crystal; space group; case; method; remark; result
HfSc5Ru8In2; P2/m; -; DFT-r2SCAN; -; "D(E) averaged from about 0.4 eV below to about 0.4 eV above EF 0.754 states/eV per atom; energy relative to the composition-weighted average of Hf₃Ru₄In and Sc₃Ru₄In in their R3̄m forms -12.47 meV/atom"
Ti₂ZnN MAX phase; -; N-site As, substitution level 1/8; DFT-HSE06; -; D(E) averaged from about 0.4 eV below to about 0.4 eV above EF 0.390 states/eV per atom
spinel MgV₂O₄; Fd3̄m; vanadium-site Ca, Ca doping level: 25%; DFT (LDA); not the ground state; "D(E) averaged from about 0.4 eV below to about 0.4 eV above EF 0.581 states/eV per atom; spin polarization ratio near the Fermi energy 78.73 %; total spin magnetic moment of the cell 4.945 μ_B; maximum spin magnetic moment on a single atom 1.214 μ_B"
orthorhombic In₃Sn₃GaBi; Pmm2; -; DFT-PBEsol; -; D(E) averaged from about 0.4 eV below to about 0.4 eV above EF 0.477 states/eV per atom
Ni5PdC2; C2; -; DFT-r2SCAN; -; "D(E) averaged from about 0.4 eV below to about 0.4 eV above EF 0.550 states/eV per atom; energy relative to the composition-weighted average of Ni₃C and Pd₃C in their R3̄c forms 33.25 meV/atom"
L12 Pt₃Al; -; Al-site Ge, substitution level 1/8; SOGGA; -; D(E) averaged from about 0.4 eV below to about 0.4 eV above EF 0.537 states/eV per atom
tetragonal Be₁₂Nb; I4/mmm; neutral Be vacancy (12-fold site), 52-atom supercell; DFT-PBEsol; -; D(E) averaged from about 0.4 eV below to about 0.4 eV above EF 0.203 states/eV per atom
PtCu6; I4/mmm; -; SOGGA; -; D(E) averaged from about 0.4 eV below to about 0.4 eV above EF 0.395 states/eV per atom
tetragonal RuSn₂; I4/mcm; Ru-site Fe, Fe doping level: 12.5%; HISS; -; "D(E) averaged from about 0.4 eV below to about 0.4 eV above EF 0.235 states/eV per atom; spin polarization ratio near the Fermi energy 3.12 %; total spin magnetic moment of the cell 7.201 μ_B; maximum spin magnetic moment on a single atom 3.013 μ_B"
tetragonal La₂NiGa₁₀; I4/mmm; neutral Ga vacancy (site 1 of 4), 26-atom supercell; DFT-HSE06; -; D(E) averaged from about 0.4 eV below to about 0.4 eV above EF 0.255 states/eV per atom
delta′-dititanium nitride; -; -; DFT-HSE06; -; D(E) averaged from about 0.4 eV below to about 0.4 eV above EF 0.302 states/eV per atom
monoclinic Au₂Ag₇PdSn₂; Cm; -; DFT-HSE06; -; D(E) averaged from about 0.4 eV below to about 0.4 eV above EF 0.251 states/eV per atom
trigonal AuAg₂In; P3̄m1; neutral Au vacancy, 36-atom supercell; DFT-r2SCAN; doubtful; D(E) averaged from about 0.4 eV below to about 0.4 eV above EF 0.275 states/eV per atom
orthorhombic AgCu₇; Cmmm; -; r2SCAN+D3(BJ)-ATM; -; D(E) averaged from about 0.4 eV below to about 0.4 eV above EF 0.280 states/eV per atom
hexagonal SrMg₃Ag₂; P6/mmm; neutral Sr vacancy, 36-atom supercell; DFT-PBEsol; -; D(E) averaged from about 0.4 eV below to about 0.4 eV above EF 0.497 states/eV per atom
La3RhAl3Ge2; P31m; neutral N interstitial, 27-atom cell; DFT-PBEsol; -; D(E) averaged from about 0.4 eV below to about 0.4 eV above EF 0.468 states/eV per atom
orthorhombic SrBiAs; Cmcm; neutral As antisite on the Bi site, 30-atom supercell; DFT (LDA); doubtful: the cells may differ in a second way, such as a distortion that only some of them made, so their differences needn't come from the stated change; D(E) averaged from about 0.4 eV below to about 0.4 eV above EF 0.370 states/eV per atom
hexagonal La₃VAlS₇; P6₃; -; DFT-PBEsol; "not the ground state; doubtful: the moment doesn't fit the electron count, so bands are partly filled on this k-mesh"; "D(E) averaged from about 0.4 eV below to about 0.4 eV above EF 0.227 states/eV per atom; spin polarization ratio near the Fermi energy -49.22 %; maximum spin magnetic moment on a single atom 1.608 μ_B"
monoclinic GeSi₄C₄Sn; Cm; Ge-site Ga, substitution level 1/5; DFT-PBEsol; -; D(E) averaged from about 0.4 eV below to about 0.4 eV above EF 0.095 states/eV per atom
Ti3Pt; Pm-3n; Ir substituting for Pt, 25% Ir; DFT-HSE06; -; D(E) averaged from about 0.4 eV below to about 0.4 eV above EF 0.886 states/eV per atom
cubic Zr₂Co₆B; Fm3̄m; -; DFT-HSE06; -; "D(E) averaged from about 0.4 eV below to about 0.4 eV above EF 0.268 states/eV per atom; spin polarization ratio near the Fermi energy -27.55 %; maximum spin magnetic moment on a single atom 1.398 μ_B"
tetragonal BaPtAl₆; P4/mmm; neutral Pt antisite on the Al site (5-fold site), 32-atom supercell; DFT-HSE06; -; D(E) averaged from about 0.4 eV below to about 0.4 eV above EF 0.279 states/eV per atom
rhombohedral Sr₂CuSi; R3m; -; DFT-r2SCAN; -; D(E) averaged from about 0.4 eV below to about 0.4 eV above EF 0.591 states/eV per atom
Sc4CoZnGa2; R-3m; Cd substituting for Zn, 1 in 4; DFT (LDA); -; "D(E) averaged from about 0.4 eV below to about 0.4 eV above EF 0.669 states/eV per atom; spin polarization ratio near the Fermi energy 0.81 %; total spin magnetic moment of the cell 1.282 μ_B; maximum spin magnetic moment on a single atom 0.547 μ_B"